Zn$_{4}$MgS$_{3}$Te$_{2}$ in R3m, boron atom occupying a zinc lattice site (site 4 of 4), with 6.25% boron / r2SCAN / a-axis lattice constant 4.099 Å / unit-cell edge length c 49.40 Å / average bond length at the dopant site (4 nearest neighbors) 1.978 Å / volume change per atom 0.749 %
Rh5Cu2 in Immm / r2SCAN / a-axis lattice constant 2.685 Å / lattice parameter b 3.726 Å / unit-cell edge length c 18.46 Å / crystallographic density Dx 11.54 g/cm^3 / ⟨dNN⟩ 2.626 Å / average distance from Rh to its 12 nearest neighbors 2.654 Å